DFT results

compound	symmetry	functional	remark	maximum zone-center phonon frequency (no LO-TO splitting) [1/cm]
rhombohedral CuGeSbTe	R3m	LDA	without LO-TO splitting	236